Compound; Case; Theory; Remark; Transition level above valence band of amorphous In2O3 (+1/0) [eV]
defect complex of Al_In and F near the interface of amorphous HfO₂ on amorphous In₂O₃; 3.0 Å into the amorphous In2O3 from interface 1; HSE; "one site in one model; a metastable level; the glass itself may hold the carrier; involves a charge at which the stack's own anions bond to each other; this method missed its lab check"; 1.83